First-principles data

a 6-atom Cu cluster on Si(100)-(2×1), with one Cl on each dimer atom (lowest form found, unreacted with the surface) was studied in HSE06+D3(BJ)//r2SCAN+rVV10 (remark: the same calculation in r2SCAN+rVV10 missed its lab check; an atom lies within the surface; a larger cell may hold a lower, longer shape; rests on an intact structure that is metastable against reacting with the surface), where its energy to split into adsorbed clusters of 4 and 2 atoms equals 0.85 eV.